1. lanthanum interstitial in amorphous Na$_{2}$Si$_{2}$O$_{5}$, net charge +3, mean of per-cell minimum-energy sites: DFT-r2SCAN (remark: a learned potential made the glass) Bader charge of La 2.24 e, net spin moment 0.0 μB
2. a-Ga-Zn-O (cation ratio Ga:Zn = 1:1), O atom (bonded to 2 Ga and 1 Zn at 1.83 to 2.03 Å) (the higher in coupling of 2 such), pristine structure from quench run 6: r²SCAN with semicore states (remark: such values missed their lab check; a learned potential made the glass) quadrupole coupling C_Q of ¹⁷O 5.18 MHz
3. α-cristobalite SiO$_{2}$(101) at a hydroxyl coverage of 4.9 nm⁻² (one OH per silanol Si), reaction O-AlCl(OH)* + H2O → O-Al(OH)2* + HCl (co-reactant's ligand exchange; following O-H* + AlCl3 → O-AlCl2* + HCl and then O-AlCl2* + H2O → O-AlCl(OH)* + HCl; the grafted Al is bonded to one O and one OH of the surface), simulation box cross-sectional area: 1.63 nm2: HSE06-D3(BJ)//r²SCAN+rVV10 (remark: r2SCAN+rVV10 missed its lab check on barriers; a higher saddle may lie on the way) activation barrier (from the adsorbed state) 0.97 eV, transition-state energy (relative to the separated reactants) 0.04 eV, reverse barrier (from an intermediate) 0.63 eV, overall barrier (largest rise from any state to a later one, desorption included) 1.35 eV
4. hydroxylated monoclinic HfO$_{2}$(001) (bridging OH density 7.6 nm⁻²), band of the O-H stretch of hydrogen-bonded OH bonded to two Hf (one mode per cell) at the reacting site before the step O-H* + O-MoO2Cl* → (O)2MoO2* + HCl (earlier: MoO2Cl2 binds at O-H and loses Cl as HCl), computational cell 1.1 nm² in area: DFT-PBEsol (remark: not checked against measurements; rough, from few k-points) infrared intensity (per cell, summed over both in-plane directions) 3300 km/mol
5. Hf$_{0.5}$Zr$_{0.5}$O$_{2}$:Ti (Pca2₁, Ti on 12.5% of cation sites), biaxially strained (+2%) (111) film, single Hf$_{14}$Zr$_{14}$Ti$_{4}$O$_{64}$ SQS, coherent polarization reversal through the tetragonal structure: DFT-r2SCAN (remark: the same calculation in r2SCAN+rVV10 missed its lab check; real films switch at far lower fields) intrinsic coercive field from the path's steepest slope (forward) 7.4 MV/cm, intrinsic coercive field from the path's steepest slope (backward) 6.2 MV/cm
6. clean germanium (100) surface with p(2×2) dimer buckling, band of the Ge-O stretch of O bonded to Ge and Mo (one mode per cell) at the reacting site after the step MoO2Cl2 → MoO2Cl* + Cl*, computational cell 1.3 nm² in area: r²SCAN+rVV10 (remark: not checked against measurements; the product may have lower forms) infrared intensity (per cell, field normal to the surface) 6.1 km/mol
7. AlAs (F-43m) with Cd on 6.25% of the Al sites (1.4×10²¹ cm⁻³), periodic array of neutral dopants, at the undoped r2SCAN lattice, no spin-orbit coupling: DFT-r2SCAN (remark: not checked against measurements) Fermi level below the valence band edge 0.182 eV, Fermi level below the conduction band edge 1.895 eV
8. adsorbate-free Ru(0001), C atom (bonded to 3 H and C; one of 3 alike) of intact adsorbed dicobalt hexacarbonyl tert-butylacetylene, adsorbed at an areal density of 0.63/nm²: r²SCAN+rVV10 (remark: partly dissociated, with a bond stretched by over 18%) bond length C-H 1.09 Å, bond length C-C 1.54 Å, height above the adsorbate-free surface's top heavy atom 4.1 Å
9. a bilayer of HfSSe (S-Hf-Se from the bottom) on HfS2 midway between AbC AcB and AbC BaC stacking, sites lettered from the bottom, anions in capitals, strained to a common lattice: DFT (LDA) (remark: not checked against measurements) energy relative to AbC AcB stacking 9.31 meV per unit cell, interlayer spacing between the facing atomic planes 2.978 Å, electrostatic potential step (vacuum above minus below) -25.8 mV
10. tetragonal P42/nmc HfO$_{2}$ with Ce substituting 12.5% of the cations, polar-phase (001) in-plane lattice, ε$_{∥}$ = 0%, this phase in its lowest-energy epitaxial orientation, single quasirandom Hf$_{28}$Ce$_{4}$O$_{64}$ supercell: r²SCAN+rVV10 (remark: this method missed its lab check; the tetragonal cell is distorted, and is tetragonal only on average) energy relative to the polar Pca21 film 53.5 meV per formula unit
11. molybdenum (Im$\bar{3}$m), zinc as a solute on the (110) face, Zn adsorbed on the terrace of unreconstructed stepped (5 4 $\bar{1}$), with 11.5 Å terraces and step edges parallel to [1$\bar{1}$1], one adatom every 8.1 Å along the step direction: DFT-PBEsol height above the unrelaxed terrace 1.92 Å, shortest Zn-Mo distance 2.59 Å
12. gas-phase dissociative ionization e⁻ + Sc(NMe2)2(OH) → Sc(NMe2)2 + OH⁺ + 2 e⁻: ωB97M-V//ωB97X-D3(BJ) (remark: not checked against measurements) thermochemical threshold energy at 0 K 18.58 eV
13. wurtzite GaN co-doped with Mg (4.17% of cation sites) and Sn (4.17% of cation sites), 0 GPa, one Ga$_{44}$Mg$_{2}$Sn$_{2}$N$_{48}$ quasirandom supercell, spatially uniform +P to −P switching through P6_3/mmc: HSE06 on r²SCAN+rVV10 geometries calculated band gap (at the transition state) 2.51 eV
14. amorphous In-Ga oxide (In:Ga = 1:5), Ga atom (bonded to 5 O; 3.23 Å from the defect) at an O vacancy holding one H (charge -1; as H on metal; the missing O was bonded to 1 In and 2 Ga; nearest metals Ga at 1.3 Å, Ga at 1.8 Å, In at 2.4 Å, Ga at 3.1 Å and Ga at 3.6 Å): DFT-r2SCAN (remark: not checked against measurements; a learned potential made the glass; the structure isn't a minimum in HSE06; it may ionize in a larger cell; metals trap two of the electrons, and in HSE06 such forms are almost never as stable as charge +1; without the cell's charged background, about 0.2 eV higher per unit of positive charge; with the core hole its sign may differ) initial-state Ga 1s binding-energy shift (relative to its element's mean in the defect-free film) 0.01 eV, initial-state Ga 1s binding-energy shift (relative to the same atom without the defect) -0.01 eV
15. gas-phase adduct of In(NH$_{2}$)Cl$_{2}$ with NH$_{3}$ preceding protonolysis to In(NH$_{2}$)$_{2}$Cl and HCl, calculated as a singlet: ωB97X-D3(BJ) In-Cl distance (bond that the reaction breaks) 2.34 Å, In-Cl Mayer bond order (bond that the reaction breaks) 0.94, H-N distance (bond that the reaction breaks) 1.02 Å, H-N Mayer bond order (bond that the reaction breaks) 0.96, In-N distance (bond that the reaction forms) 2.29 Å, In-N Mayer bond order (bond that the reaction forms) 0.41
16. reaction Ni(tmeda)(C2H5)Cl* → Ni(tmeda)(C2H4)Cl* + H* on Al-terminated Ni2Al3(10-11), tmeda: tetramethylethylenediamine: harmonic transition-state theory on optB88-vdW//rev-vdW-DF2 (remark: the same calculation in rev-vdW-DF2 missed its lab check on barriers; further bonds break past the saddle) log10 of the backward rate constant in s⁻¹ (300 °C, per site at unit coverages) 0.8
17. Si (Fd-3m) substitutionally doped with 1.5×10²¹ cm⁻³ Zn (3.12 at.%), periodically doped with neutral impurities, r2SCAN cell parameters from before doping, excluding SOC: LAK on r²SCAN geometries (remark: not checked against measurements) shift on doping of the lowest level into which the valence band edge splits -0.671 eV, spectral weight of the lowest level into which the valence band edge splits 23 %, shift on doping of the second-lowest level into which the valence band edge splits 0.488 eV, spectral weight of the second-lowest level into which the valence band edge splits 75 %
18. vitreous Y$_{2}$Si$_{2}$O$_{7}$, reaction Si-O + NH3 → Si-NH2 + H-O of one molecule with one Si-O bond, single site picked for low TS energy, d(Si–O) = 1.61 Å, attacked Si coordination 4 O, leaving O coordination 1 Si + 2 Y, angles to the bond at that O = 88°, 141°: PBE0-D3(BJ) on r²SCAN+rVV10 geometries (remark: barely checked against measurements; a learned potential made the glass; other bonds change too; probably about 0.2 eV too low, to judge by coupled cluster on molecules; the search is unsure in glasses with a metal; the highest of 2 saddles; the attacked bond doesn't fully break) transition-state energy (relative to the free gas and the empty glass) 0.35 eV
19. a-In-Zn-O (cation ratio In:Zn = 1:5), Zn atom (bonded to 4 O; 2.40 Å from the defect) at interstitial H (charge -1; as a hydroxyl; nearest metals Zn at 2.4 Å, Zn at 2.4 Å, Zn at 2.4 Å, Zn at 2.6 Å and Zn at 2.7 Å): DFT-r2SCAN (remark: such values missed their lab check; a learned potential made the glass; metals trap two of the electrons, and in HSE06 such forms are almost never as stable as charge +1; includes a lasting rearrangement of the glass; the sign means little, as η is near 1) quadrupole coupling C_Q of ⁶⁷Zn 22.7 MHz, field-gradient asymmetry η 0.99
20. Ge diffusion along the coincidence interface of Rh(111) with O-terminated α-quartz SiO2(0001), matched at 13:4 surface cells, rotated by 13.9°, SiO2 strained by -1.5% and -1.5%: RPBE (remark: the same calculation in r2SCAN missed its lab check; an idealized interface; metastable, as the host can rebuild around the defect) activation energy including any defect formation (along [-101]) 1.89 eV, activation energy including any defect formation (along [1-21]) 1.89 eV, activation energy in the easiest direction minus the bulk's -0.97 eV, activation energy in the easiest direction minus the bulk's, plus the segregation energy -1.74 eV
21. Ba,Ta:ZrO$_{2}$, orthorhombic Pbcn, 6.25% Ba + 12.5% Ta on cation sites, fully relaxed, single Zr$_{26}$Ta$_{4}$Ba$_{2}$O$_{64}$ SQS: DFT-r2SCAN (remark: not checked against measurements) shortest edge of the pseudocubic cell 4.998 Å, middle edge of the pseudocubic cell 5.259 Å, longest edge of the pseudocubic cell 5.700 Å
22. reaction Rh(C2H4)2(Cp)* → Rh(C2H4)2* + (Cp)* on Rh(111) precovered with 1.3 (Cp) per nm², slab area 1.57 × 10⁻¹⁴ cm² per cell: rev-vdW-DF2 (remark: this method missed its lab check on clean surfaces' barriers; the path may rise further; any barrier to entering the layer is left out; only an estimate, as no saddle converged) energy of the transition state relative to the gas-phase reactant -0.61 eV
23. galena (PbS) (Fm-3m), Au on Pb's site, with the pure elements as reservoirs: rev-vdW-DF2 with HSE06 band edges (remark: not checked against measurements) formation energy with Fermi level in mid gap 1.64 eV, most stable charge with Fermi level in mid gap -1 e
24. single Cl adatom on the Cu(110) surface: transition-state theory on PBEsol with r²SCAN+rVV10's prefactor (remark: the same calculation in r2SCAN+rVV10 missed its lab check on barriers) rate per path of hopping in the easiest direction (25 °C) 1.2e+09 s⁻¹, rate per path of hopping in the easiest direction (100 °C) 6e+09 s⁻¹, rate per path of hopping in the easiest direction (250 °C) 3.7e+10 s⁻¹, rate per path of hopping in the easiest direction (400 °C) 1e+11 s⁻¹
25. wurtzite GaN co-doped with Li (8.33% of cation sites) and Ti (16.7% of cation sites), zero stress, single Ga$_{36}$Ti$_{8}$Li$_{4}$N$_{48}$ SQS, lowest-energy unconstrained switching path found, 48 f.u. reversed: r²SCAN+rVV10 (remark: not checked against measurements) switching barrier 81.1 meV per formula unit
26. the gas-phase dissociative ionization e⁻ + SeH(NiPr2) → Se(NiPr2)⁺ + H + 2 e⁻: PBE0-D3(BJ)//ωB97X-D3(BJ) (remark: not checked against measurements) thermochemical threshold energy at 0 K 9.86 eV
27. β-gallium oxide (C2/m), defect pair of a magnesium substitutional on gallium and a magnesium substitutional on gallium, charge 0, spin 1, on the Ga site with 4 O at a mean 1.84 Å and the Ga site with 6 O at a mean 2.00 Å, about C1 symmetry, nucleus: O with 3 Ga at 1.87 to 2.02 Å, 3.96 Å from the atom with the most spin: DD-PBE0 on HSE06 geometries isotropic ¹⁷O hyperfine coupling a -27.6 MHz, axial ¹⁷O hyperfine coupling b (A∥ = a + 2b) -20.5 MHz, quadrupole coupling eQVzz/h of ¹⁷O 1.04 MHz, net spin on the atom (in its Voronoi cell) 0.241 electrons
28. 4H-SiC (P63mc), Mg on Si's site next to vanadium (V, which isn't a vacancy) on Si's site, 4H polytype, charge -2, C1 symmetry, local vibrational mode: the highest of 4, mostly of atoms other than the defect's Mg, in a phonon gap: DFT-r2SCAN share of the mode's kinetic energy (on a C 2.09 Å from the defect's Mg) 0.33, share of the mode's kinetic energy (on a C 2.08 Å from the defect's Mg) 0.19, share of the mode's kinetic energy (on the defect's Mg) 0.03
29. Ca-Ti co-doped h-BN-like AlN (16.7% Ca, 16.7% Ti of cation sites), constrained to be planar, on a wurtzite-phase (0001) template at 0% epitaxial strain, single quasirandom Al$_{32}$Ca$_{8}$Ti$_{8}$N$_{48}$ supercell: DFT-PBEsol (remark: not checked against measurements) lattice constant a 3.255 Å, lattice constant c 4.516 Å
30. amorphous indium gallium zinc oxide with an atomic ratio of In:Ga:Zn = 2:1:2, Zn atom (bonded to 4 O; 3.79 Å from the defect) at an O vacancy (charge 0; the missing O was bonded to 1 In, 1 Ga and 1 Zn; nearest metals Ga at 1.7 Å, Zn at 1.8 Å, Zn at 2.6 Å, In at 2.9 Å and Ga at 3.7 Å): LAK on r²SCAN geometries (remark: such values missed their lab check; a learned potential made the glass) quadrupole coupling C_Q of ⁶⁷Zn 23.5 MHz
31. anatase (titanium dioxide), scandium substitutional on titanium, charge 0, spin 1/2, about C2v symmetry, nucleus: Sc with 6 O at 2.03 to 2.24 Å, part of the defect, 2.24 Å from the atom with the most spin: DFT-HSE06 (remark: a lower, rearranged state exists) net spin on the atom (in its Voronoi cell) -0.004 electrons, net s spin on the atom (in its PAW sphere) -0.001 electrons, net p spin on the atom (in its PAW sphere) -0.002 electrons, net d spin on the atom (in its PAW sphere) -0.004 electrons
32. amorphous indium gallium zinc oxide with an atomic ratio of In:Ga:Zn = 3:1:2, In atom (with a share of the trapped electrons; neighbours O at 2.15, 2.17 and 2.41 Å; nearest metal Zn at 2.99 Å; 1.99 Å from the defect) at an O vacancy holding one H (charge -1; as H on metal; the missing O was bonded to 1 In and 3 Zn; nearest metals Zn at 1.7 Å, Zn at 1.9 Å, In at 2.0 Å, Zn at 2.1 Å and Zn at 3.3 Å): DFT-r2SCAN (remark: not checked against measurements; a learned potential made the glass; it may ionize in a larger cell; metals trap two of the electrons, and in HSE06 such forms are almost never as stable as charge +1; without the cell's charged background, about 0.2 eV higher per unit of positive charge; with the core hole its sign may differ) initial-state In 1s binding-energy shift (relative to its element's mean in the defect-free film) 0.23 eV, initial-state In 1s binding-energy shift (relative to the same atom without the defect) 0.23 eV